Simulation summary

- antipolar orthorhombic (Pbca) ZrO2 with Ni on 9.38% of the cation sites and compensating vacancies on 4.69% of the O sites, stress-free, one quasi-random Zr29Ni3O61 cell: r2SCAN (remark: not checked against measurements) ΔE relative to the polar Pca2_1 phase -11.3 meV per formula unit